DFT results

- 4H-carborundum, pair made of phosphorus replacing carbon and phosphorus replacing silicon, 4H polytype, charge +1, spin 1/2, on the hexagonal site of C and the quasi-cubic site of Si, about Cs symmetry, nucleus: P with 3 Si at 2.15 to 2.17 Å and 1 P at 2.20 Å, part of the defect, 2.2 Å from the atom with the most spin: DD-PBE0 on HSE06 geometries (remark: this charge is never the stable one) spin-up minus spin-down electron count in the atom's Voronoi cell 0.082 electrons
- monoclinic hafnium(IV) oxide (#14), pair made of sulfur replacing oxygen and silicon replacing hafnium, charge -1, spin 1/2, on the O site with 4 Hf at a mean 2.20 Å, about C1 symmetry, nucleus: Hf with 6 O at 2.03 to 2.21 Å and 1 S at 2.50 Å, 4.33 Å from the atom with the most spin: r2SCAN on HSE06 geometries (remark: this charge is never the stable one) spin-up minus spin-down electron count in the atom's Voronoi cell 0.056 electrons
- rutile SnO2 (P42/mnm), Cd on Sn's site, charge +1, spin 3/2, about C1 symmetry, nucleus: Cd with 6 O at 2.11 to 2.31 Å, part of the defect, 2.3 Å from the atom with the most spin: DD-PBE0 on HSE06 geometries spin-up minus spin-down electron count in the atom's Voronoi cell 0.147 electrons
- beta-trisilicon tetranitride, pair made of carbon replacing silicon and hafnium replacing silicon, charge -1, spin 1/2, about Cs symmetry, nucleus: Si with 4 N at 1.73 to 1.74 Å, 2.65 Å from the atom with the most spin, mean of 2 alike: DD-PBE0 on HSE06 geometries spin-up minus spin-down electron count in the atom's Voronoi cell 0.015 electrons
- ordered Hf0.5Zr0.5O2 (#7), pair made of silicon replacing hafnium and tungsten replacing hafnium, polar orthorhombic phase, Hf and Zr in alternate (001) planes, charge 0, spin 1, about C1 symmetry, nucleus: W with 7 O at 1.97 to 2.37 Å, part of the defect and with the most spin: PBEsol on HSE06 geometries spin-up minus spin-down electron count in the atom's Voronoi cell 1.339 electrons
- monoclinic zirconium(IV) oxide (#14), pair made of chlorine replacing oxygen and yttrium replacing zirconium, charge +1, spin 1/2, on the O site with 3 Zr at a mean 2.09 Å, about C1 symmetry, nucleus: Cl with 2 O at 2.37 to 2.70 Å, 3 Zr at 2.47 to 3.03 Å and 1 Y at 2.74 Å, part of the defect, 2.37 Å from the atom with the most spin: DD-PBE0 on HSE06 geometries (remark: this charge is never the stable one) spin-up minus spin-down electron count in the atom's Voronoi cell 0.143 electrons
- zinc-blende GaAs (F-43m), Ga on As's site next to Ga on As's site, charge +1, spin 1/2, about Cs symmetry, nucleus: Ga with 3 As at 2.45 to 2.54 Å and 1 Ga at 2.56 Å, 5.14 Å from the atom with the most spin: r2SCAN on HSE06 geometries (remark: the ground state is unsure) spin-up minus spin-down electron count in the atom's Voronoi cell -0.008 electrons
- cubic Y2O3 (Ia-3), Ni on Y's site, charge 0, spin 1/2, on the Y site with 6 O at a mean 2.28 Å, about Ci symmetry, nucleus: Y with 6 O at 2.24 to 2.33 Å, 3.96 Å from the atom with the most spin, mean of 2 alike: r2SCAN on HSE06 geometries spin-up minus spin-down electron count in the atom's Voronoi cell 0.000 electrons